Relaxed structures from a DFT study of the gas-phase protolysis MoH2(EtCp)2 + N2H4 → MoH2(NH2NH)(EtCp) + EtCpH; EtCpH: 1-ethylcyclopentadiene

They can include metastable forms and fragments. Learned potentials proposed many of the starting structures.

A free molecule (7 C, 14 H, 1 Mo and 2 N atoms, singlet), relaxed in ωB97X-D3(BJ):
24
pbc="F F F"
Mo 0.234 0.186 1.191
C 0.875 -1.315 -2.525
H 0.406 -2.31 -2.479
H 1.333 -1.212 -3.521
H 1.671 -1.278 -1.765
C -0.145 -0.205 -2.282
H -0.96 -0.28 -3.025
H 0.323 0.78 -2.433
C -0.776 -0.227 -0.915
C -0.941 -1.354 -0.073
H -0.58 -2.358 -0.281
C -1.648 -0.953 1.105
H -1.95 -1.613 1.917
C -1.929 0.456 0.99
H -2.522 1.057 1.678
C -1.356 0.894 -0.256
H -1.381 1.907 -0.658
H 1.002 -1.302 1.414
H 1.323 0.407 -0.066
N 1.44 0.776 2.581
H 2.389 0.745 2.922
N 0.995 2.034 2.099
H 0.515 2.588 2.797
H 1.678 2.575 1.583

The products' complex (14 C, 24 H, 1 Mo and 2 N atoms, singlet), relaxed in ωB97X-D3(BJ):
41
pbc="F F F"
Mo -0.004 -0.351 -0.712
C -1.023 3.277 3.685
H -0.659 4.083 4.342
H -1.986 2.923 4.085
H -1.213 3.714 2.691
C -0.01 2.139 3.597
H 0.951 2.521 3.209
H 0.212 1.754 4.609
C -0.427 0.994 2.724
C 0.445 -0.229 2.547
H 0.46 -0.808 3.49
C -0.265 -1.044 1.474
H -0.171 -2.13 1.514
C -1.476 -0.371 1.177
H -2.387 -0.87 0.846
C -1.55 0.858 1.988
H -2.381 1.568 1.953
C 2.65 -1.746 -3.328
H 2.703 -2.806 -3.034
H 2.952 -1.139 -2.462
H 3.377 -1.592 -4.14
C 1.244 -1.362 -3.782
H 1.234 -0.323 -4.148
H 0.945 -1.998 -4.636
C 0.183 -1.506 -2.723
C -1.06 -0.801 -2.681
H -1.339 0.01 -3.354
C -1.86 -1.34 -1.634
H -2.871 -1.035 -1.374
C -1.095 -2.371 -1.011
H -1.41 -2.977 -0.164
C 0.148 -2.477 -1.683
H 0.946 -3.171 -1.433
H 1.472 -0.979 -0.22
H 1.149 0.295 -1.758
N 0.713 1.348 0.226
H 1.486 0.035 2.307
H 1.563 1.679 -0.212
N -0.375 1.751 -0.59
H -0.149 2.35 -1.372
H -1.119 2.126 -0.01
